First-principles data

r2SCAN ΔSCF on r2SCAN+rVV10 geometries predicts that an N atom (in C9H24HfN3; bonded to 2 C and Hf; one of 3 alike) of the adsorbed product of the step N-H* + Hf(NEtMe)4 → N-Hf(NEtMe)3* + HNEtMe on AlN (10-10) face with all top aluminum sites singly occupied by NH₂ and all top nitrogen sites singly occupied by hydrogen (surface coverage 1.08 nm⁻²) (remark: not checked against measurements; the product may have lower forms) has a change in N 1s binding energy from its value for N bonded to 2 C and one Hf in tetrakis(ethylmethylamido)hafnium(IV) vapour of -1.53 eV, a ΔBE_initial-state(N 1s) vs. N bonded to 2 C and Hf in Hf(NEtMe)4(g) of -0.63 eV and a screening contribution to the N 1s binding energy shift with respect to N bound to 2 C and Hf in gaseous TEMAH of -0.90 eV.